MoWTe4 in Cm, at p = 4 GPa / PBE+D3(BJ) (remark: doubtful) / average high-frequency dielectric constant 19.43 / orientationally averaged refractive index in the long-wavelength limit 4.408
CoAgCu in P3m1 / GGA-PBEsol / density of states within about 0.4 eV of the Fermi energy 0.847 states/eV per atom / largest atomic spin magnetic moment 1.640 Bohr magnetons
NbBiC2 in P6_3mc, at p = 2 GPa / r²SCAN+D3(BJ)-ATM / effective mass of electrons 0.41 mₑ
dinickel germanide in P6_3/mmc, at p = 5 GPa / GGA-PBE / volume 11.6 Å^3/atom